Computed values

Compound & Case & Theory & Remark & Result \\
\hline
In-Ga-O in the amorphous phase (In:Ga at. ratio 1:1) & O atom (bonded to 3 In and 1 Ga; 2.71 Å from the defect) at interstitial H (charge +1; as a hydroxyl; nearest metals Ga at 2.3 Å, Ga at 2.5 Å, In at 2.7 Å, In at 2.8 Å and Ga at 3.3 Å) & LAK on r2SCAN geometries & such values missed their lab check; a learned potential made the glass; includes a lasting rearrangement of the glass & C_Q(¹⁷O) 1.67 MHz \\
amorphous Ga-Zn oxide (Ga:Zn = 1:2) & O atom (bonded to 2 Ga and 1 Zn at 1.83 to 1.89 Å), defect-free, quenched sample 3 & r2SCAN with semicore states & such values missed their lab check; a learned potential made the glass & C_Q(¹⁷O) 5.97 MHz \\
amorphous mixed oxide of indium, gallium and zinc in the atomic proportions 10:1:1 & O atom (bonded to 3 In and 1 Zn at 1.90 to 2.37 Å), pristine structure from quench run 6 & LAK on r2SCAN geometries & such values missed their lab check; a learned potential made the glass & C_Q(¹⁷O) -2.02 MHz \\
Ga-Zn-O in the amorphous phase (Ga:Zn at. ratio 1:5) & O atom (bonded to 4 Zn; 3.89 Å from the defect) at interstitial H (charge -1; as a hydroxyl; nearest metals Ga at 2.4 Å, Zn at 2.6 Å, Zn at 2.7 Å, Zn at 2.8 Å and Zn at 2.8 Å) & r²SCAN & such values missed their lab check; a learned potential made the glass; metals trap two of the electrons, and in HSE06 such forms are almost never as stable as charge +1; includes a lasting rearrangement of the glass & C_Q(¹⁷O) -2.20 MHz; asymmetry parameter η of the electric field gradient tensor 0.41 \\
amorphous In-Zn oxide (In:Zn = 2:1) & O atom (bonded to 2 In and 2 Zn; 2.90 Å from the defect) at interstitial H (charge +1; as a hydroxyl; nearest metals In at 2.6 Å, In at 2.6 Å, In at 2.6 Å, In at 2.7 Å and Zn at 2.8 Å) & HSE06 on r2SCAN geometries & such values missed their lab check; a learned potential made the glass; includes a lasting rearrangement of the glass & C_Q(¹⁷O) -3.63 MHz \\
amorphous In-Ga-Zn oxide (In:Ga:Zn = 1:4:1) & O atom (bonded to 2 Ga and 1 Zn at 1.82 to 1.94 Å), defect-free, quenched sample 6 & r2SCAN with semicore states & such values missed their lab check; a learned potential made the glass & C_Q(¹⁷O) 5.52 MHz \\
Ga-Zn-O in the amorphous phase (Ga:Zn at. ratio 2:1) & O atom (bonded to 2 Ga and 1 Zn; 2.79 Å from the defect) at interstitial H (charge -1; as H on metal; nearest metals Ga at 1.6 Å, Zn at 2.1 Å, Zn at 2.8 Å, Ga at 2.9 Å and Zn at 3.5 Å) & HSE06 on r2SCAN geometries & such values missed their lab check; a learned potential made the glass; usually not the lowest form at this charge; includes a lasting rearrangement of the glass & C_Q(¹⁷O) 4.96 MHz \\
amorphous InGaZnO$_{4}$ & O atom (bonded to 4 In; 3.90 Å from the defect) at an O vacancy holding one H (charge -1; as H on metal; the missing O was bonded to 3 In and 1 Zn; nearest metals In at 2.1 Å, In at 2.1 Å, In at 2.4 Å, Zn at 2.4 Å and Zn at 3.0 Å) & HSE06 on r2SCAN geometries & such values missed their lab check; a learned potential made the glass; it may ionize in a larger cell; metals trap two of the electrons, and in HSE06 such forms are almost never as stable as charge +1 & C_Q(¹⁷O) 3.37 MHz \\